Calculated properties

We ran r2SCAN meta-GGA on RhNi2Zn3 (P4/mmm) and found that its lattice constant a is 2.923 Å, its lattice constant c is 8.534 Å, its density is 9.483 g/cm³, its mean distance to the nearest neighbour is 2.495 Å and its shortest distance between two atoms is 2.473 Å.
When neutral v_Ga in AgGa2Se4 (P-42m) (periodic cell with 28 atoms) is calculated with DFT (PBEsol), the density of states within about 0.4 eV of the Fermi level is 0.382 states/eV per atom.
When CdCuBi4S8 (C2/m) is calculated with DFT (PBEsol), the density of states within about 0.4 eV of the Fermi level is 0.314 states/eV per atom.
We ran vdW-DF2 on Fe_Sc in Sc2C (P-3m1) (site fraction 1/18) and found that its density of states within about 0.4 eV of the Fermi level is 0.863 states/eV per atom, its spin polarisation near the Fermi level is -14.48 %, its net spin moment of the cell is 1.733 μB and its largest spin moment on one atom is 2.426 μB.
We ran WC on Ir2CoAl4 (R-3m) and found that its density of states within about 0.2 eV of the Fermi level is 0.539 states/eV per atom.
We ran r2SCAN meta-GGA on a (001)-oriented TaPd3 surface (Pmmn) (film thickness 9.7 Å) and found that its computed band gap is 0.00 eV.
We ran DFT (PBEsol) on a (010)-oriented YGe2NbO6 surface (Amm2) (film thickness 6.2 Å) and found that its electron affinity is 3.34 eV.
We ran HSE06 hybrid DFT on Cd_Ni in BiNiF6 (R-3) (site fraction 1/4) (remark: doubtful: the cells may differ in a second way, such as a distortion that only some of them made, so their differences needn't come from the stated change) and found that its largest spin moment on one atom is 0.909 μB.
We ran r2SCAN meta-GGA on SrMg2Sn2 (P4/nmm) and found that its density of states within about 0.4 eV of the Fermi level is 0.210 states/eV per atom.
We ran r2SCAN meta-GGA on a (0001)-oriented Zr3N2 surface (R-3c) (film thickness 10.4 Å) and found that its surface energy is 2.60 J/m².
When AgCu2GaS4 (Pmn21) is calculated with SevenNet-0 (machine-learned potential), the energy of formation is -0.32 eV per atom.
We ran HSE06 hybrid DFT on zinc-blende InP (F-43m) and found that its computed widest gap near the Fermi level is 1.376 eV and its computed gap between filled and empty levels is 1.376 eV. In experiments on it, the band gap is 1.42 eV.
When a (11-20)-oriented GaSiO3 surface (P-31m) (film thickness 9.4 Å) is calculated with r2SCAN meta-GGA, the surface energy is 1.28 J/m².
We ran HSE06 hybrid DFT on RbKAuAs (Ama2) and found that its computed smallest direct gap is 1.591 eV.
When a (0001)-oriented Fe2Al surface (P-3m1) (film thickness 5.1 Å) is calculated with DFT (PBEsol), the density of states within about 0.2 eV of the Fermi level is 0.758 states/eV per atom, the spin polarisation near the Fermi level is -4.61 %, the largest spin moment on one atom is 2.322 μB, the magnetocrystalline anisotropy (positive for an easy axis) is 0.110 meV/atom, the magnetocrystalline anisotropy per area of the film (positive for an easy axis) is 0.764 mJ/m² and the orbital moment of the most magnetic element is 0.059 μB.
We ran r2SCAN meta-GGA on a (100)-oriented W5Mo surface (C2/m) (film thickness 18.9 Å) and found that its density of states within about 0.2 eV of the Fermi level is 0.622 states/eV per atom.
When Au_Pd in BaCa3Pd (I4mm) (site fraction 1/5) is calculated with HSE06 hybrid DFT (remark: doubtful: it includes the strain energy of another functional's geometry), the substitution energy is 0.06 eV.
We ran vdW-DF3-opt2 on a (101)-oriented CuAl5 surface (P4/mmm) (film thickness 10.9 Å) and found that its work function is 4.34 eV.
When Ir2NiRu5Cu4 (Cm) is calculated with DFT (PBEsol), the volume is 12.8 Å³ per atom.
When neutral v_Pt (site 2 of 4) in Y2TaPt9 (P4/mmm) (24-atom cell, chemical potentials of the pure elements) is calculated with r²SCAN+SOC (remark: doubtful: it includes the strain energy of another functional's geometry), the defect formation energy is 1.41 eV.
We ran HSE06 hybrid DFT on B substituting for N (next to 3 Hf and 3 Nb) in HfNbN2 (P-6m2) (1 in 24) and found that its density of states within about 0.4 eV of the Fermi level is 0.213 states/eV per atom.
We ran r2SCAN meta-GGA on Mo2O3 (R-3c) and found that its volume is 10.5 Å³ per atom.
When Sc3TlB (R-3m) is calculated with r2SCAN meta-GGA, the density of states within about 0.4 eV of the Fermi level is 0.855 states/eV per atom.
When a (010)-oriented Fe2Nb2O7 surface (C2/m) (film thickness 8.1 Å) is calculated with HSEsol, the largest spin moment on one atom is 3.509 μB.
We ran BEEF-vdW on Ba2MgZn3Al4 (P-4m2) and found that its density of states within about 0.4 eV of the Fermi level is 0.535 states/eV per atom.
We ran DFT (PBEsol) on a (010) film of Ba3Cu2O5 (about 8 Å thick (on the ordered crystal's own axes), with Sr for the outermost Ba) (remark: doubtful) and found that its work function is 3.24 eV.
When CdZn4SSe4 (I-4m2) is calculated with DD-r²SCANH, the computed widest gap near the Fermi level is 2.615 eV and the computed gap between filled and empty levels is 2.615 eV.
When Pb substituting for Zr in Sc2ZrN3 (P-3m1) (1 in 4) is calculated with r2SCAN meta-GGA, the lattice constant a is 3.254 Å, the lattice constant c is 7.893 Å, the mean distance from the doped site to its 6 nearest neighbours is 2.452 Å and the change in volume per atom is 4.029 %.
We ran DFT (PBEsol) on the (11-20) surface of TiVMo2N4 (P-6m2) (4.2 Å film) and found that its density of states within about 0.2 eV of the Fermi level is 0.763 states/eV per atom.
We ran r²SCAN+SOC on neutral v_Hf in Hf6C (P-31m) (28-atom supercell, C-rich conditions) (remark: doubtful: it includes the strain energy of another functional's geometry) and found that its defect formation energy is 3.50 eV.
When a (100)-oriented double perovskite Sr2CuWO6 surface (film thickness 8.0 Å) is calculated with HSE06 hybrid DFT (remark: doubtful: it includes the strain energy of another functional's geometry), the surface energy is 1.00 J/m².
When a (110) film of YSi2 (about 8 Å thick, with La for the outermost Y) is calculated with DFT (PBEsol), the computed band gap is 0.00 eV.